We ran PBE0-D3(BJ)//ωB97X-D3(BJ) on the gas-phase abstraction Ru(CH2CHCHCH2)(PhEt) + H → Ru(cyclo[C(CH2CH2)CHCHCHCHCH])(CH2CHCHCH2) + H2 (PhEt: ethylbenzene) (remark: the same calculation in ωB97M-V missed its lab check on transition metals' reaction enthalpies) and found that its reaction enthalpy at 298 K is -7.2 kJ/mol.